DFT results

compound & symmetry & method & remark & top optical phonon [cm⁻¹] \\
\hline
Li4Hf2Se5S & Pm & PET-OMat-S (machine-learned potential) & without LO-TO splitting & 318 \\